Computed values

Ra<sub>2</sub>CuAmO<sub>6</sub> (I4/mmm) was studied in r²SCAN+U, where its shortest Am–O distance equals 1.97 angstrom, its shortest Cu–O distance equals 1.98 angstrom and its shortest Ra–O distance equals 2.92 angstrom.

Li<sub>2</sub>Mn<sub>3</sub>TeO<sub>8</sub> (C2/c) was studied in r²SCAN+U, where its shortest Mn–O distance equals 1.90 angstrom, its shortest Te–O distance equals 1.93 angstrom and its shortest Li–O distance equals 2.03 angstrom.